Computed values

1. FeNpO6Sr2 (P2_1/c): r2SCAN+U Pugh's ductility index (B/G) 2.48, compressional wave velocity 5.25 km s⁻¹, shear-wave speed c_s 2.69 km s⁻¹, average sound velocity 3.01 km s⁻¹, Debye temperature 374 K, lower limit of lattice thermal conductivity 1.0 W/m-K
2. BrCl3Na4 (Pm-3m): r2SCAN shortest Na–Br bond length 2.85 angstrom, shortest Na–Cl bond length 2.85 angstrom
3. As2MgO4 (P4_2/mbc): r2SCAN slope of E_g versus pressure 9.8 meV/GPa, computed band gap volume deformation potential -0.61 eV, computed a_V (lowest direct gap) -0.61 eV, bulk modulus of elasticity 62.5 GPa
4. Ba2GeP2 (P2_1/c): r2SCAN+rVV10 shifted to the HSE06 gap refractive index (589 nm, nearly ⊥ bc plane) 2.60, refractive index along the b axis at 589 nm 3.39, principal index of refraction at λ = 589 nm with vibration direction 4° from c 4.26